Q: What does harmonic transition-state theory on RPBE//rev-vdW-DF2 give for CH3CHCH2(ads) → CH2CHCH2(ads) + H(ads) on the Ru(0001) surface?
A: The log10 of the forward rate constant in s⁻¹ (200 °C) is 9.0, the log10 of the forward rate constant in s⁻¹ (300 °C) is 9.8, the log10 of the forward rate constant in s⁻¹ (400 °C) is 10.3, the log10 of the backward rate constant in s⁻¹ (300 °C, per site at unit coverages) is 8.0 and the log10 of the reaction probability per collision from the gas (300 °C) is -4.6.

Task: estimate the harmonic transition-state theory on r2SCAN+rVV10//rev-vdW-DF2 result for the reaction IrO* → Ir* + O* on Ir(111) precovered with 7.8 O per nm² (1.03 nm² cell) (remark: the same calculation in rev-vdW-DF2 missed its lab check on clean surfaces' barriers; may be too fast, as any rise to the separated fragments isn't counted).
Answer: log10 of the forward rate constant in s⁻¹ (200 °C) -13.7, log10 of the forward rate constant in s⁻¹ (300 °C) -9.2 and log10 of the forward rate constant in s⁻¹ (400 °C) -6.0

Task: estimate the harmonic transition-state theory on RPBE//rev-vdW-DF2 result for CH3CCH(ads) → CH3CC(ads) + H(ads) on the Mo(321) surface.
Answer: log10 of the forward rate constant in s⁻¹ (200 °C) 4.8, log10 of the forward rate constant in s⁻¹ (300 °C) 6.3, log10 of the forward rate constant in s⁻¹ (400 °C) 7.3, log10 of the backward rate constant in s⁻¹ (300 °C, per site at unit coverages) 3.5 and log10 of the reaction probability per collision from the gas (300 °C) 0.0

Task: estimate the harmonic transition-state theory on rev-vdW-DF2 result for Ir(cyclo[CCHCHCHCH])(C2H4)2* → Ir(C2H4)2* + cyclo[CCHCHCHCH]* on the Al/Ir-terminated IrAl(110) surface (remark: this method missed its lab check on barriers).
Answer: log10 of the forward rate constant in s⁻¹ (200 °C) 5.2, log10 of the forward rate constant in s⁻¹ (300 °C) 6.8, log10 of the forward rate constant in s⁻¹ (400 °C) 7.8 and log10 of the backward rate constant in s⁻¹ (300 °C, per site at unit coverages) 9.0